DFT results

ZrTeSe (F-43m, #216)
functional: r2SCAN+rVV10
total magnetic moment per atom: 0.0 μ_B/atom

LuRu2P2 (I4/mmm, #139)
functional: r2SCAN meta-GGA
total magnetic moment per atom: 0.0 μ_B/atom

Cd2ZnCl6 (P-31m, #162)
functional: r2SCAN+D4
total magnetic moment per atom: 0.0 μ_B/atom

Rb2ScInO4 (P2/m, #10)
functional: r2SCAN meta-GGA
total magnetic moment per atom: 0.0 μ_B/atom

indium(I) chloride (Fm-3m, #225)
functional: r2SCAN+rVV10
total magnetic moment per atom: 0.0 μ_B/atom

Nb8AsSe (P21/m)
functional: r2SCAN meta-GGA
total magnetic moment per atom: 0.0 μ_B/atom

YRu2SiC (Cmcm, #63)
functional: r2SCAN meta-GGA
total magnetic moment per atom: 0.0 μ_B/atom

Th3Pa (Pm-3m, #221)
functional: DFT (PBE)
total magnetic moment per atom: 0.0 μ_B/atom